DFT results

Task: estimate the PBE result for a (110)-oriented surface of MgO (magnesium oxide) in Fm-3m (9.0 Å thick layer).
Answer: CBM depth below vacuum 2.65 eV
When MgO (Fm-3m) is measured, the electron affinity is 1 eV.

Task: estimate the PBEsol result for a (001)-oriented surface of HfO2 (hafnium oxide) in Pbca (5.1 Å thick layer).
Answer: CBM depth below vacuum 4.18 eV
Experiment gives HfO2 (phase not stated) an electron affinity of 2.7 eV.

Task: estimate the HSE06@PBE result for a (11-20)-oriented surface of ordered Mg0.5Zn0.5Te in R3m (4.4 Å thick layer).
Answer: CBM depth below vacuum 2.77 eV

Q: What does PBEsol give for a (100)-oriented surface of CsO3Cl in Pmn21 (9.8 Å thick layer)?
A: The CBM depth below vacuum is 1.06 eV.

Task: estimate the r2SCAN result for a (111)-oriented surface of Si-I (H-terminated 15.8 Å slab).
Answer: CBM depth below vacuum 3.77 eV

Q: What does r2SCAN give for a (001)-oriented surface of ordered Ge0.25Si0.75 in P2/m (H-terminated 6.7 Å slab)?
A: The CBM depth below vacuum is 3.49 eV.

Q: What does PBE+D3 give for a (11-20)-oriented surface of w-InN (9.0 Å thick layer)?
A: The CBM depth below vacuum is 4.97 eV.
When InN (P63mc) is measured, the electron affinity is 5.8 eV (approximate).

Q: What does LDA give for a (110)-oriented surface of diamond-cubic Sn (H-terminated 9.5 Å slab)?
A: The CBM depth below vacuum is 4.10 eV.

Q: What does LDA give for the (11-20) surface of InGaAs2 in P3m1 (6.3 Å film)?
A: The CBM depth below vacuum is 4.50 eV.

Q: What does HSE06@PBE give for an isolated sheet of 3R-MoSe2 in R3m (N = 5 layers) (remark: doubtful)?
A: The CBM depth below vacuum is 3.62 eV.

Task: estimate the PBEsol result for the (100) surface of Zn2SeS in Pmn21 (7.8 Å film).
Answer: CBM depth below vacuum 3.59 eV

Task: estimate the PBEsol result for a (11-20)-oriented surface of In3PAsSb in P3m1 (4.4 Å thick layer).
Answer: CBM depth below vacuum 3.64 eV

Task: estimate the PBE result for a (11-20)-oriented surface of CsBrF6 in R-3 (4.0 Å thick layer).
Answer: CBM depth below vacuum 4.36 eV

Q: What does r²SCAN+rVV10 give for an isolated sheet of PtS2 (platinum sulfide) in P-3m1 (1 monolayer)?
A: The CBM depth below vacuum is 4.61 eV.

Task: estimate the PBE result for the (0001) surface of SnGe in R-3m (7.1 Å film, hydrogen-capped).
Answer: CBM depth below vacuum 4.23 eV

Task: estimate the r2SCAN result for a (001)-oriented surface of Na2KSbS4 in I-42m (3.9 Å thick layer).
Answer: CBM depth below vacuum 3.61 eV

Task: estimate the PBE+D3(BJ) result for an isolated sheet of ordered Cd0.5Zn0.5Cl2 in C2/m (N = 2 layers).
Answer: CBM depth below vacuum 3.92 eV

Q: What does HSE06@PBE give for the (11-20) surface of wurtzite ZnSe in P63mc (6.0 Å film)?
A: The CBM depth below vacuum is 3.26 eV.
As measured, ZnSe (F-43m) has an electron affinity of 4.09 eV (300 K).

Q: What does PBEsol give for a (10-10)-oriented surface of Al6SbAs5 in P31m (12.2 Å thick layer)?
A: The CBM depth below vacuum is 3.96 eV.

Task: estimate the RPBE result for a (110)-oriented surface of AlN (aluminum nitride) in F-43m (6.2 Å thick layer).
Answer: CBM depth below vacuum 2.97 eV
When AlN (wurtzite, P63mc) is measured, the electron affinity is 1.9 eV (298 K).

Q: What does PBEsol give for the (100) surface of Al3P2As in I-4m2 (5.9 Å film)?
A: The CBM depth below vacuum is 5.18 eV.

Task: estimate the r²SCAN+D3(BJ) result for a (110)-oriented surface of cubic SbNa3 (10.7 Å thick layer).
Answer: CBM depth below vacuum 2.68 eV
In the lab, SbNa3 (hexagonal, P63/mmc) shows an electron affinity of 2.5 eV (n-type photocathode).

Q: What does rSCAN give for an isolated sheet of Hf3Se5S in P31m (N = 2 layers)?
A: The CBM depth below vacuum is 5.05 eV.

Task: estimate the PBEsol+D3(BJ) result for a (11-20)-oriented surface of ordered Cd0.4Zn0.6S in R3m (5.9 Å thick layer).
Answer: CBM depth below vacuum 3.63 eV

Task: estimate the HSE06 result for an isolated sheet of BN in P-6m2 (1 monolayer) (remark: doubtful: differences from other cells or methods may come from unequal k-meshes, smearings or other settings).
Answer: CBM depth below vacuum 0.94 eV
Experiment gives BN (cubic, F-43m) an electron affinity of -0.3 eV.

Task: estimate the r2SCAN result for a (0001) film of Ba3GaN3 (about 8 Å thick (on the ordered crystal's own axes), with In for the outermost Ga).
Answer: CBM depth below vacuum 2.19 eV

Q: What does LDA give for a (100)-oriented surface of CeO2 (cerium oxide) in I41/amd (8.5 Å thick layer)?
A: The CBM depth below vacuum is 3.79 eV.
Experimentally, CeO2 (Fm-3m) has an electron affinity of 4 eV (from conduction band minimum versus vacuum).

Q: What does PBE give for a (110)-oriented surface of chalcopyrite-type ZnGeP2 (5.8 Å thick layer)?
A: The CBM depth below vacuum is 5.16 eV.
Experiment gives ZnGeP2 (I-42d) an electron affinity of 3.58 eV.

Q: What does RPBE give for a (010)-oriented surface of GeSiN2O in Cm (4.5 Å thick layer)?
A: The CBM depth below vacuum is 5.38 eV.

Task: estimate the r2SCAN result for an isolated sheet of HfSSe in P3m1 (N = 3 layers) (remark: doubtful).
Answer: CBM depth below vacuum 5.02 eV

Task: estimate the PBE+D3(BJ) result for a (11-20)-oriented surface of ordered AlP0.75As0.25 in R3m (9.8 Å thick layer).
Answer: CBM depth below vacuum 4.62 eV

Q: What does LDA give for the (10-10) surface of wurtzite MgTe in P63mc (8.0 Å film)?
A: The CBM depth below vacuum is 3.79 eV.